Calculated properties

HSEsol predicts that ordered Hg0.8Mg0.1Cd0.1Se0.8Te0.2 (C2) (remark: doubtful: it includes the strain energy of another functional's geometry) has an energy of mixing from Hg4CdSe4Te and Hg4MgSe4Te in the Imm2 structure of 0.654 meV/atom.